Calculations on InGa3N4 (R3m) (+4.5% shear strain between [0001] and [1-100]) with PET-OMat-S+D3(BJ) (machine-learned potential) yield a strain energy of 6.029 meV per atom and a shearing stress (τ) of 3.417 GPa. Calculations on Zn₂Cd₄S₃Te₃ (Cm) (ε_biax = +1% in the (001) plane) with PET-OMat-S (machine-learned potential) yield a strain energy of 1.527 meV per atom and an average in-plane stress (σxx + σyy)/2 (tensile > 0) of 0.828 GPa. With MACE-MPA-0 (machine-learned potential), we obtain for Sn₃Co₂Y₃ (C2/m) (ε_biax = -2.25% in the (001) plane, all other strains zero) a strain energy of 13.43 meV per atom and an average in-plane stress (σxx + σyy)/2 (tensile > 0) of -4.457 GPa. With rigid-ion Morse (force field), we obtain for ordered Si₀.₅Ge₀.₅O₂ (I4̄) (+3.6% [100]/[001] shear strain) (remark: doubtful) a strain energy of 4.801 meV per atom and a shearing stress (τ) of 2.263 GPa. Calculations on Al₂Pt₂Lu (P4/nmm) (uniaxial strain ε = +2% along [110]) with PET-OMat-S (machine-learned potential) yield a strain energy of 2.504 meV per atom and a uniaxial tensile stress (negative in compression) of 2.058 GPa. Calculations on W4CuAgGa2 (Pm) (+3% biaxial strain in the (001) plane, other dimensions held) with SevenNet-0 (machine-learned potential) (remark: doubtful: it relaxed to a cell whose proportions differ from the given one's by over 8%) yield a strain energy of 28.46 meV per atom and an average in-plane stress (σxx + σyy)/2 (tensile > 0) of 8.956 GPa. Calculations on laitakarite (Bi₄Se₃) (R3̄m) (uniaxial strain ε = -1.2% along [0001]) with r2SCAN+D3(BJ) yield a strain energy of 0.359 meV per atom and a uniaxial tensile stress (negative in compression) of -0.316 GPa. With PBEsol, we obtain for Mg2ZrTiO6 (R3) (-1.2% biaxial strain in the (11-20) plane) a strain energy of 3.117 meV per atom and an average in-plane stress (σxx + σyy)/2 (tensile > 0) of -3.635 GPa. With EAM (force field), we obtain for Ni₂Au₇ (P3̄1m) (uniaxial strain ε = -1% along [11̄00]) a strain energy of 0.516 meV per atom and a uniaxial tensile stress (negative in compression) of -1.064 GPa. With MACE-MPA-0 (machine-learned potential), we obtain for ordered Hf₀.₆₂₅Zr₀.₃₇₅N (P2/m) (ε_biax = -0.75% in the (001) plane) a strain energy of 1.751 meV per atom and an average in-plane stress (σxx + σyy)/2 (tensile > 0) of -3.170 GPa. Calculations on orthorhombic perovskite TiBaO₃ (+1.8% [001]/[010] shear strain) with r2SCAN yield a strain energy of 0.246 meV per atom and a shearing stress (τ) of 0.327 GPa. With GFN1-xTB (tight binding), we obtain for ordered Sn₀.₆Ge₀.₄ (Imm2) (uniaxial strain ε = -1% along [001]) a strain energy of 0.374 meV per atom and a uniaxial tensile stress (negative in compression) of -0.378 GPa. With MACE-MPA-0 (machine-learned potential), we obtain for RhV (Cmmm) (uniaxial ε_[010] = -2.25%, ε⊥ = 0) a strain energy of 8.530 meV per atom and a uniaxial tensile stress (negative in compression) of -9.279 GPa. Calculations on Cu2HgGeSe2Te2 (Amm2) (+3.6% uniaxial strain along [100]) with r2SCAN yield a strain energy of 5.863 meV per atom and a uniaxial tensile stress (negative in compression) of 2.051 GPa. Calculations on Al₂Ru (I4/mmm) (uniaxial strain ε = +2% along [110]) with PET-OMAD-S+D3(BJ) (machine-learned potential) yield a strain energy of 4.709 meV per atom and a uniaxial tensile stress (negative in compression) of 5.527 GPa. Calculations on Ti3MoAl2 (P-3m1) (+0.75% uniaxial strain along [0001]) with PBEsol yield a strain energy of 0.671 meV per atom and a uniaxial tensile stress (negative in compression) of 1.830 GPa. With non-SCC DFTB (tight binding), we obtain for SiO2 (P6222) (-0.8% uniaxial strain along [0001]) a strain energy of 0.249 meV per atom and a uniaxial tensile stress (negative in compression) of -0.760 GPa. Calculations on SeO₂ (P2₁2₁2₁) (+2.4% [100]/[001] shear strain) with r2SCAN+D3(BJ) yield a strain energy of 0.467 meV per atom and a shearing stress (τ) of 0.406 GPa. Calculations on Ca₂TeF₂ (P3̄m1) (ε_biax = -0.5% in the (112̄0) plane) with LDA yield a strain energy of 0.392 meV per atom and an average in-plane stress (σxx + σyy)/2 (tensile > 0) of -0.631 GPa. With r2SCAN+rVV10, we obtain for Bi₄Pb₄Se₅Te₅ (Pm) (ε_biax = +2.4% in the (001) plane, all other strains zero) a strain energy of 10.55 meV per atom and an average in-plane stress (σxx + σyy)/2 (tensile > 0) of 2.129 GPa. Calculations on Ni₃CoY₂Si₄ (P4̄m2) (ε_biax = +1% in the (100) plane) with PET-OMat-S (machine-learned potential) yield a strain energy of 2.112 meV per atom and an average in-plane stress (σxx + σyy)/2 (tensile > 0) of 2.266 GPa. With PET-OMat-S (machine-learned potential), we obtain for GaAlBi2 (Pmm2) (+3% biaxial strain in the (001) plane, other dimensions held) a strain energy of 14.84 meV per atom and an average in-plane stress (σxx + σyy)/2 (tensile > 0) of 2.176 GPa. With MEAM (force field), we obtain for L12 Pd₃Fe (uniaxial strain ε = -1.6% along [110]) a strain energy of 1.740 meV per atom and a uniaxial tensile stress (negative in compression) of -2.536 GPa. With r2SCAN, we obtain for SnAg₂Se₃ (Cmc2₁) (ε_biax = -4.5% in the (001) plane) a strain energy of 22.17 meV per atom and an average in-plane stress (σxx + σyy)/2 (tensile > 0) of -2.676 GPa.